According to DFT (PBEsol), the (11-20) surface of Ga2PAs (P3m1) (7.8 Å film) has a surface energy of 0.7 J/m².
According to DFT (r2SCAN), the (111) face of intermetallic Ti$_{3}$Ag (Pm-3m) (t$_{film}$ = 11.7 Å) has a surface energy of 1.8 J/m².